Formula, Symmetry, System, Method, Workfunction [eV]
NiCu4, -, "film with its surfaces parallel to the (110) planes, about 8 Å thick ({210} on the underlying cubic axes), with Ru for the outermost Cu", DFT-PBEsol, 4.28
Ca3Pd2Ag, P4/mmm, "(110) surface, 10.0 Å film", optB86b-vdW, 3.09
V2Mo3Cr4, P-3m1, "(10-10) surface, 7.3 Å film", r2SCAN+rVV10, 4.20
Hf4AuGeN2, P-6m2, "(11-20)-oriented surface, 8.0 Å film", DFT (LDA), 3.38